1. Hf$_{2}$CS MAX phase, -1% (0001) biaxial strain: r²SCAN density of states within about 0.2 eV of the Fermi level 0.166 states/eV per atom, energy relative to the unstrained cell 3.438 meV/atom, mean in-plane stress, positive in tension -3.752 GPa